Simulation summary

| formula | case | theory | remark | 0/-1 trap level above the silicon valence band edge [eV] |
|---|---|---|---|---|
| Si(001)/SiO<sub>2</sub> interface | Si dangling bond (backed by three Si, a model of the Pb1 centre) near the interface, 0.7 Å on the silicon side of interface no. 2 | DFT (r2SCAN) | one site in one model; the same calculation in HSE06 failed its lab check | 0.69 |